First-principles data

Crystal & Space group & System & Method & Remark & Formation enthalpy [eV] \\
\hline
CoPtNiSi6 & P3m1 & neutral Pt vacancy, pure-element reservoirs, 36-atom supercell & DFT-LDA & doubtful: it includes the strain energy of another functional's geometry & 3.35 \\
Hf2TaSe6 & - & neutral Ta-on-Hf antisite in a sheet, 36-atom cell, from the pure elements & r2SCAN+SOC & doubtful: it includes the strain energy of another functional's geometry & 1.84 \\
RaThN2 & P63/mmc & neutral Ra vacancy, 32-atom cell, from the pure elements & mBEEF & doubtful: it includes the strain energy of another functional's geometry & 2.89 \\
HfPt9Sn2 & P4/mmm & neutral Pt vacancy (site 3 of 4), pure-element reservoirs, 24-atom supercell & SevenNet-0 (machine-learned potential) & - & 0.63 \\
CuIn & I4/m & neutral He interstitial, In-rich limit, 24-atom supercell & PET-MAD-S 1.6 (machine-learned potential) & - & 1.01 \\
HfAuAg & P4/nmm & neutral Ag-on-Au antisite, pure-element reservoirs, 24-atom supercell & r2SCAN meta-GGA & - & 0.84 \\
Al3N2P & Cm & neutral N vacancy (site 1 of 4), pure-element reservoirs, 36-atom supercell & PBEsol+D3 & doubtful: it includes the strain energy of another functional's geometry & 4.47 \\
In5Ga3N8 & Pm & neutral Ga-on-In antisite (site 3 of 5), pure-element reservoirs, 32-atom supercell & DFT (PBEsol) & - & -0.82 \\
Mg4Pd2Sn5 & P2/m & neutral Sn vacancy (site 2 of 3), 33-atom cell, from the pure elements & MS1 & doubtful: it includes the strain energy of another functional's geometry & 0.87 \\
Ga4AlSb5 & I-4m2 & neutral Al vacancy, 50-atom cell, from the pure elements & PET-OMAD-S+D3(BJ) (machine-learned potential) & - & 1.78 \\
ScCu6O8 & Fm-3m & neutral Sc vacancy, pure-element reservoirs, 60-atom supercell & PET-OMAD-S (machine-learned potential) & - & 10.92 \\
Hg2Zn5Te7 & R3m & neutral Hg vacancy (site 1 of 2), pure-element reservoirs, 42-atom supercell & DFT-LDA & doubtful: it includes the strain energy of another functional's geometry & 1.59 \\
Mg5RhCu4 & P4/mmm & neutral Cu vacancy (14-fold site), pure-element reservoirs, 40-atom supercell & r2SCAN meta-GGA & - & 0.52 \\
TaW3S3Se5 & Pm & neutral W vacancy (next to 1 S and 5 Se), pure-element reservoirs, 24-atom supercell & HSE06+D3(BJ) & doubtful: it includes the strain energy of another functional's geometry & 5.56 \\
RbK2Ag3Sb2 & R-3m & neutral Rb vacancy, pure-element reservoirs, 32-atom supercell & r2SCAN meta-GGA & - & 2.29 \\
Ni4AuGa3 & P4/mmm & neutral Au vacancy, pure-element reservoirs, 32-atom supercell & HSE06 hybrid DFT & doubtful: it includes the strain energy of another functional's geometry & 1.32 \\